DFT results

F on the O site in ZnO (defect charge +1, point group C3v) was studied in HSE06 at r2SCAN's lattice, where its average distance between the defect F atom and 4 neighboring Zn atoms equals 2.168 Å.